{"compound": "tetragonal Cu4Ag4Ge", "space_group": "I4/mmm", "method": "DFT (LDA)", "remark": "doubtful", "near-Fermi-level density of states (DOS, window half-width ≈ 0.2 eV) [states/eV per atom]": 0.261}
{"compound": "tetragonal Ag2Au3Zn", "space_group": "P4/mmm", "system": "on the lattice of Ag2Pd3Zn", "method": "DFT (LDA)", "near-Fermi-level density of states (DOS, window half-width ≈ 0.2 eV) [states/eV per atom]": 0.263}
{"compound": "CoPdGe4", "space_group": "R-3m", "method": "MGGAC", "near-Fermi-level density of states (DOS, window half-width ≈ 0.2 eV) [states/eV per atom]": 0.299}
{"compound": "BaNiSe3", "space_group": "P63/mmc", "method": "TASK", "near-Fermi-level density of states (DOS, window half-width ≈ 0.2 eV) [states/eV per atom]": 0.607}
{"compound": "tetragonal VAu4", "space_group": "I4/mmm", "system": "+3% biaxial strain in the (001) plane", "method": "DFT-r2SCAN", "near-Fermi-level density of states (DOS, window half-width ≈ 0.2 eV) [states/eV per atom]": 0.624, "E(ε) − E(0) [meV atom⁻¹]": 10.69, "direction-averaged in-plane stress σip (positive for tension) [GPa]": 3.185}
{"compound": "tetragonal ZrNbSe4", "space_group": "I-4m2", "system": "-1% uniaxial strain along [001]", "method": "DFT-PBEsol", "near-Fermi-level density of states (DOS, window half-width ≈ 0.2 eV) [states/eV per atom]": 0.383, "polarization-averaged intraband plasma energy [eV]": 3.110, "ωp (basal plane) [eV]": 3.383, "⟨ρλ⟩ (orientational average) [10⁻¹⁶ Ω m²]": 24.70, "ρλ perpendicular to the c-axis [10⁻¹⁶ Ω m²]": 21.06, "ρλ along the c-axis [10⁻¹⁶ Ω m²]": 37.79}
{"compound": "MgNi2In", "space_group": "P63/mmc", "method": "WC", "near-Fermi-level density of states (DOS, window half-width ≈ 0.2 eV) [states/eV per atom]": 0.609}
{"compound": "Hf2CS MAX phase", "space_group": "P63/mmc", "method": "revTPSS", "near-Fermi-level density of states (DOS, window half-width ≈ 0.2 eV) [states/eV per atom]": 0.180}